gaseous tin tetrafluoride (SnF4), F atom (bonded to Sn; one of 4 alike), isolated molecule
functional: PBEsol ΔSCF on r2SCAN+rVV10 geometries
fluorine 1s ionisation energy referred to the vacuum level and calibrated against one measured line: 692.90 eV
F 1s core-electron binding energy shift (ΔCEBE) relative to F bound to H in an isolated HF molecule: -1.40 eV

S adatom on freestanding monolayer 2H-MoS2 under 4% biaxial tensile strain
functional: HSE06
remark: not checked against measurements
binding energy of the free neutral atom to the sheet (positive if bound): 1.74 eV

Ge–O scission by HF2⁻(aq) in the Ge(OH)3-OSi(OH)3 cluster representing the oxide of SiGe, 3 further explicit waters, etchant at 1 mol/L, associative path
functional: r2SCAN-D4/SMD//B3LYP-D4
remark: this method missed its lab check
largest free energy barrier at 25 °C measured from the reactants or any preceding on- or off-pathway minimum: 28.0 kJ mol⁻¹
log10 k (Eyring, per bond, k in s⁻¹, 25 °C, 1 M etchant): 7.9

amorphous phase of In-Ga-Zn-O with 1:3:6 cation stoichiometry, H atom (neighbours Zn at 1.61 Å (which has 3 O), Zn at 1.65 Å (3 O); nearest O at 2.55 and 2.65 Å) at interstitial H (charge -1; as H on metal; nearest metals Zn at 1.6 Å, Zn at 1.6 Å, In at 2.7 Å, Zn at 3.1 Å and Zn at 3.2 Å)
functional: LAK on r2SCAN geometries
remark: such values missed their lab check, which had only other elements; a learned potential made the glass; usually not the lowest form at this charge; includes a lasting rearrangement of the glass
electric quadrupole coupling constant C_Q of the ²H nucleus: 0.077 MHz
asymmetry parameter of the nuclear quadrupole interaction: 0.37

Ag 6-atom cluster on α-cristobalite SiO2(101) with 4.9 F per square nanometre, lowest form found, unreacted with the surface
functional: r2SCAN+rVV10
remark: this method missed its lab check; the program warned about an electronic state
adatom detachment energy (one atom, final state an isolated adatom): 2.31 eV

Al-terminated Al3Ta(110) with an adlayer of AlF, 1.4 nm² cell
functional: RPBE//rev-vdW-DF2
remark: not checked against measurements
integral adsorption energy per adsorbate at 0.7 nm⁻² (negative if bound): -1.17 eV
integral adsorption energy per adsorbate at 10.8 nm⁻² (negative if bound): -1.47 eV

h-BN-like bulk Al0.75Sc0.25N (layers kept flat) with 4.17% cation-site Be and 4.17% anion-site O substitution, stress-free, one quasi-random Al34Sc12Be2N46O2 cell
functional: r2SCAN+rVV10
effective number of nearest neighbors of Al: 4.5
mean bond length around Al: 1.958 Å
effective number of nearest neighbors of Sc: 4.9
mean bond length around Sc: 2.104 Å
effective number of nearest neighbors of Be: 2.7
mean bond length around Be: 1.760 Å

HI* + O* → OH* + I* step on the Al/Sc-terminated (111) facet of Al3Sc
functional: RPBE//rev-vdW-DF2
remark: not checked against measurements
reaction energy at infinite separation of the adsorbed species: -0.66 eV

acac* + HCOOH* → Hacac* + HCOO* on Ni(111), Hacac: acetylacetone (enol), acac: acetylacetonate
functional: RPBE//rev-vdW-DF2
reaction barrier referenced to the separately adsorbed reactants: 0.30 eV

an O vacancy with added H near the interface of amorphous HfO2 on amorphous In2O3, 0.6 Å into the amorphous In2O3 from interface 1
functional: HISS
remark: one site in one model; the passivant doesn't stay bonded at the defect; not checked against measurements
energy gain on capture of a free H atom (positive if bound) without change of the charge state +1: 4.28 eV

a single Ru adatom on Mo(100)
functional: transition-state theory on RPBE with PBEsol's prefactor
remark: the same calculation in r2SCAN+rVV10 missed its lab check on barriers
single-path hopping rate in the second most favorable direction at 25 °C: 1.3e-06 s⁻¹
single-path hopping rate in the second most favorable direction at 100 °C: 0.0059 s⁻¹
single-path hopping rate in the second most favorable direction at 250 °C: 85 s⁻¹
single-path hopping rate in the second most favorable direction at 400 °C: 17000 s⁻¹

gas-phase dissociation SiCl2(OiPr)⁺ → SiCl2⁺ + OiPr
functional: ωB97M-V//ωB97X-D3(BJ)
remark: not checked against measurements
ΔE of dissociation at 0 K: 5.63 eV

H-covered Ge(111), reaction Si3H8(g) + H* → SiH3* + Si2H6(g) (exchange with a surface group; the two bonds swap partners) at a surface Ge atom, 1.25 nm² cell
functional: transition-state theory on r2SCAN+rVV10
remark: not checked against measurements
decadic logarithm of the rate per available site in 1/s, from the gas phase over the barrier, at 1 Torr and 300 °C: -14.7
decadic logarithm of the rate per available site in 1/s, from the gas phase over the barrier, at 1 Torr and 400 °C: -12.2
decadic logarithm of the rate per available site in 1/s, from the gas phase over the barrier, at 1 Torr and 500 °C: -10.4
log10(k/s⁻¹) from the adsorbed state at 300 °C: -5.4
log10(k/s⁻¹) from the adsorbed state at 400 °C: -2.7
log10(k/s⁻¹) from the adsorbed state at 500 °C: -0.7

single Ag adatom on a (1×1) Ag monolayer on W(110)
functional: r2SCAN+rVV10
remark: not checked against measurements; the clean slab's structure differs between functionals; the added element's arrangement is assumed
hopping diffusion barrier E_hop along the lowest-barrier direction: 0.235 eV

free-standing 1T-SnS2 monolayer with Zn at the Sn site
functional: r2SCAN+rVV10 with spin–orbit coupling
remark: the same atoms are lower as another defect; one charge is never the lowest in HSE06 (negative U); an unsure charge correction; such values missed their lab check
(2+/1+) level relative to the valence band maximum: 0.31 eV
(2+/1+) level's depth below the conduction band minimum: 1.65 eV
ε(+2/+1) − E_vac: -6.80 eV

gas-phase dissociative ionization e⁻ + Ta(NtBu)(OH)2 → Ta(OH)2 + NtBu⁺ (rearranged) + 2 e⁻
functional: PBE0-D3(BJ)//ωB97X-D3(BJ)
remark: not checked against measurements; a ground state's spin is unsure
0 K thermochemical threshold energy: 11.66 eV

clean (111) surface of rhodium, surface Rh atom (bonded to 9 Rh, and to Ga of the adsorbate; level with the adsorbate-free surface's top heavy atom; one of 2 alike) beside reacted GaEt3 (split into C2H5Ga (on Rh) and 2 × C2H5 (on Rh)), coverage 1.01 per nm²
functional: PBEsol ΔSCF on r2SCAN+rVV10 geometries
remark: its lab check passed, but had no case like this; other products may be lower
Fermi-referenced Rh 3d5/2 XPS binding energy calibrated to a single measured peak: 306.84 eV
ΔBE(Rh 3d5/2) vs. the substrate peak: -0.38 eV

complexation equilibrium [Mn(H2O)6]²⁺ + HO2⁻ ⇌ [Mn(HO2)(H2O)5]⁺ + H2O in water, ligand, in any protonation state: peroxide
functional: ωB97M-V/SMD//B3LYP-D4 with no outer waters
remark: this method missed its lab check; the method's mean absolute error on like measurements is 8.1 log units
binding constant expressed as log10 K at 25 °C: 9.2
standard Gibbs free energy of reaction at 25 °C: -52.6 kJ mol⁻¹

dissociation of MnS2 into MnS and S in the gas phase
functional: PBE0-D3(BJ)//ωB97X-D3(BJ)
remark: not checked against measurements
energy required to break the bond at T = 0 K: 2.94 eV

defect complex of N_O and H near the interface of amorphous Al2O3 on amorphous InGaZnO4, 2.5 Å into the amorphous InGaZnO4 from interface 1
functional: HISS
remark: one site in one model; not checked against measurements
energy gain on capture of a free H atom (positive if bound) without change of the charge state 0: 4.72 eV
dissociation energy for release of a free H atom, EF = E_CBM of a-InGaZnO4: 3.50 eV

step-and-terrace 4H-SiC(0001) surface, H-covered, with a step height of one bilayer, reaction SiHCl(g) + H* → SiH2Cl* (insertion in a surface bond) at a surface C atom at a step's edge, 2.62 nm² cell
functional: transition-state theory on r2SCAN+rVV10
remark: not checked against measurements
decadic logarithm of the rate per available site in 1/s, from the gas phase over the barrier, at 1 Torr and 1100 °C: -1.0
decadic logarithm of the rate per available site in 1/s, from the gas phase over the barrier, at 1 Torr and 1350 °C: -0.4
decadic logarithm of the rate per available site in 1/s, from the gas phase over the barrier, at 1 Torr and 1600 °C: 0.1
log10(k/s⁻¹) from the adsorbed state at 1100 °C: 7.5
log10(k/s⁻¹) from the adsorbed state at 1350 °C: 8.3
log10(k/s⁻¹) from the adsorbed state at 1600 °C: 8.9

amorphous InGaZnO4 quenched at 3 K/ps, O atom (bonded to 2 In, 1 Ga and 1 Zn; 2.89 Å from the defect) at interstitial H (charge -1; as H on metal; nearest metals Zn at 1.5 Å, Ga at 2.5 Å, Ga at 2.7 Å, In at 2.9 Å and Ga at 3.0 Å)
functional: HSE06 on r2SCAN geometries
remark: such values missed their lab check; a learned potential made the glass; usually not the lowest form at this charge; includes a lasting rearrangement of the glass
¹⁷O quadrupole coupling C_Q (eQV_zz/h): 2.98 MHz

monoclinic hafnium oxide, vanadium atom occupying a Hf lattice site, in its lowest form at each charge
functional: DD-r2SCAN
remark: not checked against measurements
V_rel (q = +1, EF = VBM): -4.7 Å^3
relaxation volume for q = +1, EF at the CBM: -3.4 Å^3
rate of change of the formation energy with equibiaxial tensile strain in (001), charge +1, Fermi level at the top of the valence band: 210 meV/%
first derivative of the defect formation energy with respect to tensile strain, [100] uniaxial stress, q = +1, Fermi level pinned at the top of the valence band: 78 meV/%

(101) twin grain boundary in MnP-type NiSi decorated with interstitial F atoms, 0.99 solute atoms per nm²
functional: LAK + Landauer transport
remark: the same calculation in r2SCAN missed its lab check on pure metals' clean boundaries; a lower structure may exist; may not be converged
impurity-induced excess boundary resistance (resistance × area): 0.24 fΩ m²
specific resistance: 1.99 fΩ m²
mean electron reflectivity: 55.2 %
specific Landauer conductance (per unit area): 0.2769 ×10¹⁵ S/m²